{"formula": "Mn₂Fe₂PdZn", "sg": "P4/nmm, tetragonal", "xc": "r2SCAN", "E_AFM − E_FM at the same geometry [meV per magnetic atom]": -183.0, "shift in FM stabilisation energy relative to antiparallel order for each 1% of volume expansion [meV per magnetic atom]": 4.20, "FM/AFM ratio of local magnetic moment magnitudes": 0.99}